Calculated properties

When UYSr2O6 (P21/c) is calculated with HSE06, the calculated band gap is 3.96 eV.